Ba2Sb2O5 [P2_1/c]
functional: r2SCAN
average bond length from Sb to its 4 closest atoms: 2.123 angstrom

CuAl4Si [R-3m], in the unit cell of PtAl4Si
functional: r2SCAN
average nearest-neighbor distance ⟨dNN⟩: 2.505 angstrom
mean bond length between the Cu site and its 8 nearest neighbours: 2.517 angstrom

Cu2Si [Immm]
functional: optB88-vdW
volume per atom: 12.7 Å³ per atom

In4Pd4BiSb3 [P-43m]
functional: HSE06
remark: without LO-TO splitting
highest optical phonon frequency at Γ: 163 cm-1

In2Ge2ScGaS6 [C2]
functional: PBEsol
remark: doubtful: the gap is so narrow that the bands may be inverted
directionally averaged hole effective mass (harmonic mean): 0.453 m₀

Cs2PbCl2At2 [I4/mmm], 3 GPa
functional: PBEsol
softest optical mode frequency at q = 0 (negative if unstable): 21.54 cm-1
average ε∞: 4.752
direction-averaged n(0): 2.180

Mg5S3SeTe [Imm2]
functional: LDA
volume per atom: 24.9 Å³ per atom

Ni3Sn [I4/mmm]
functional: PBEsol
cell length a: 3.749 angstrom
c-axis lattice parameter: 7.081 angstrom
calculated density: 9.836 g/cc
average nearest-neighbor distance ⟨dNN⟩: 2.578 angstrom
average bond length from Sn to its 12 closest atoms: 2.603 angstrom

CGe2Si5 [P3m1], +1.5% [11-20]/[1-100] shear strain
functional: r2SCAN
density of electronic states g(E) within roughly 0.2 eV on either side of the Fermi level: 0.057 states/eV per atom
energy relative to the unstrained structure: 0.852 meV/atom
shear stress: 0.968 GPa

BaSe3 (barium triselenide) [Cmcm]
functional: PBEsol
compression modulus: 21 GPa

TaRh2 [Cmcm], biaxial ε∥ = -3.6%, (010) plane
functional: r²SCAN+SOC
volume per atom: 14.6 Å³ per atom

Ti2MoSn [P4/mmm]
functional: r2SCAN
volume per atom: 17.2 Å³ per atom